DFT results

1. α-Si3N4 (P31c), Ga substituting for Si (site 2 of 2), 1 in 12: r2SCAN+rVV10 net spin magnetic moment per cell 1 Bohr magnetons, highest spin magnetic moment among all atomic sites 0.201 Bohr magnetons